Computed values

Compound & Case & Functional & Remark & Mean distance from N to 2 O neighbours (for the defect's N) [Å] \\
\hline
ferroelectric orthorhombic HfO$_{2}$ & $\mathrm{N_{O}}$-$\mathrm{Ti_{Hf}}$, charge +3, at a 3-fold site of O, C1 symmetry & RPBE at r2SCAN's lattice & the structure may be metastable in r2SCAN & 1.456 \\